triclinic Mn9Al2Si8O24(OH)8 [P-1, No. 2] | r2SCAN+U | Bader volume averaged over Mn sites: 10.7 Å³ | Bader volume averaged over Al sites: 3.2 Å³ | Bader volume averaged over H sites: 1.9 Å³ | Bader volume averaged over Si sites: 2.8 Å³ | Bader volume averaged over O sites: 14.8 Å³
monoclinic RbPb2InCl8 [P2/m, No. 10] | r2SCAN+rVV10 | mean Bader charge on rubidium atoms: 0.86 e | mean Bader charge on lead atoms: 1.36 e | mean Bader charge on indium atoms: 1.76 e | mean Bader charge on chlorine atoms: -0.67 e
triclinic VO(SeO3)·H2O [P-1, No. 2] | hybrid DFT (HSE06) | computed Eg^dir: 3.76 eV
monoclinic ZrAu2Zn6 [C2/m, No. 12] | DFT (r2SCAN) | ρ × λ (worst axis): 25.2 ×10⁻¹⁶ Ω m²